Calculated properties

Mo(cyclo-CCHCHCHCH)* → Mo* + cyclo-CCHCHCHCH* on Mo(111) was studied in RPBE//rev-vdW-DF2 (remark: the saddle has no imaginary mode on a rigid slab), where its activation barrier relative to the adsorbed reactant equals 0.78 eV.